Calculated properties

HISS gives V_O + N near the interface of a-Al2O3 on a-InGaZn4O7 (1.0 Å into the a-InGaZn4O7 from interface 1) (remark: one site in one model; a metastable level in HSE06; includes a wider rearrangement of the stack; the same calculation in HSE06 missed its lab check) a transition level above valence band of amorphous InGaZn4O7 (+4/+3) of 1.26 eV and a transition level above valence band of amorphous InGaZn4O7 (+3/+2) of 1.34 eV.
DFT-HSE06 gives O interstitial near the amorphous HfO2/amorphous InGaZn4O7 interface (distance to interface 2 = 1.0 Å, in a-InGaZn4O7, CN(O) = 2 at q = +2, CN(Hf) = 2 and CN(Zn) = 1 at q = -2) (remark: one site in one model; a metastable level; the glass itself may hold the carrier; the defect moves or rebonds away from this site; this method missed its lab check) a transition level above valence band of amorphous InGaZn4O7 (+1/0) of 0.64 eV, a transition level below conduction band of amorphous InGaZn4O7 (+1/0) of 1.83 eV, a transition level above valence band of amorphous HfO2 (+1/0) of 0.66 eV and a transition level below conduction band of amorphous HfO2 (+1/0) of 4.89 eV.